With HSE, we obtain for cubic CoZn3S4 (P-43m, no. 215) a calculated Eg^dir of 3.45 eV.
With HSE, we obtain for AgCd2GaTe4 (I-42m) a calculated Eg^dir of 1.41 eV.
Calculations on monoclinic WSn3O6 (C2/c, no. 15) with HSE yield a calculated Eg^dir of 2.88 eV.
Calculations on monoclinic BiSbTe3 (P21/m, no. 11) with HSE yield a calculated Eg^dir of 0.66 eV.
With HSE, we obtain for rhombohedral In2HgTe4 (R3, no. 146) a calculated Eg^dir of 1.54 eV. Measurements on In2HgTe4 (phase not stated) find a smallest direct gap of 0.94 eV.
Calculations on triclinic Al3Li5B2Te10 (P1, no. 1) with B3LYP yield a calculated Eg^dir of 2.69 eV, a calculated SOC-corrected band gap of 2.62 eV, a D_calc of 3.71 g/cc and a ΔE vs. competing phases of 116 meV per atom.
Calculations on Ag3Cd3Ga11Te20 (R3) with HSE yield a calculated Eg^dir of 1.66 eV.
With HSE, we obtain for WO3 (Aem2) a calculated Eg^dir of 3.32 eV, a D_calc of 6.70 g/cc and a ΔE vs. competing phases of 10 meV per atom. When WO3 (P21/c) is measured, the smallest direct gap is 3.5 eV (direct optical gap, photoelectrochemical) and the density is 7.13 g/cm³.
With HSE06+D3, we obtain for Sb2TeS5 (Cmcm) a calculated Eg^dir of 0.74 eV, a D_calc of 3.88 g/cc and a ΔE vs. competing phases of 161 meV per atom.
With r2SCAN+U, we obtain for tetragonal TiMg3O4 (I4/mmm, no. 139) a calculated Eg^dir of 1.23 eV.
Calculations on triclinic Mo4La5O16 (P1, no. 1) with r2SCAN+U yield a calculated Eg^dir of 1.62 eV.
With r2SCAN+U+rVV10, we obtain for orthorhombic K2Ge2O5 (Pbcn, no. 60) (spin-unpolarized) a calculated Eg^dir of 3.79 eV.
With HSE, we obtain for cubic Ga3Co3O8 (P4332, no. 212) a calculated Eg^dir of 3.96 eV and a calculated SOC-corrected band gap of 3.96 eV.
With r2SCANh, we obtain for monoclinic Ti2CdCaO6 (Pm, no. 6) a calculated Eg^dir of 3.56 eV and a D_calc of 5.19 g/cc.
Calculations on rhombohedral RuCa2C6 (R-3m, no. 166) with HSE yield a calculated Eg^dir of 1.72 eV, a D_calc of 2.88 g/cc and a ΔE vs. competing phases of 365 meV per atom.
With r2SCANh, we obtain for tetragonal MgAg2SiS4 (I-4, no. 82) a calculated Eg^dir of 3.19 eV, a D_calc of 3.80 g/cc and a ΔE vs. competing phases of 3 meV per atom.
Calculations on tetragonal FeZnS2 (P-4m2, no. 115) with HSE yield a calculated Eg^dir of 2.97 eV.
With r2SCAN+U, we obtain for monoclinic Cu3O4 (P21/c, no. 14) a calculated Eg^dir of 0.87 eV.
Calculations on triclinic Ir4Ge3As2Se3 (P1, no. 1) with r2SCAN+rVV10 yield a calculated Eg^dir of 1.19 eV.
With HSE, we obtain for In2GeSe (I-42d) a calculated Eg^dir of 0.39 eV, a D_calc of 5.33 g/cc and a ΔE vs. competing phases of 20 meV per atom.
With r2SCANh, we obtain for orthorhombic AlCuSiAs2S (C2221, no. 20) a calculated Eg^dir of 1.25 eV, a calculated SOC-corrected band gap of 1.24 eV, a D_calc of 4.14 g/cc and a ΔE vs. competing phases of 41 meV per atom.
With PBE0, we obtain for rhombohedral Hf2Zn2LuF15 (R3c, no. 161) a calculated Eg^dir of 9.14 eV, a D_calc of 4.71 g/cc and a ΔE vs. competing phases of 16 meV per atom.
With HSE, we obtain for monoclinic Zr2CaO5 (P21/c, no. 14) a calculated Eg^dir of 4.96 eV, a calculated SOC-corrected band gap of 4.96 eV, a D_calc of 5.62 g/cc and a ΔE vs. competing phases of 54 meV per atom.
With HSE, we obtain for triclinic ReB2S4 (P-1, no. 2) a calculated Eg^dir of 1.98 eV.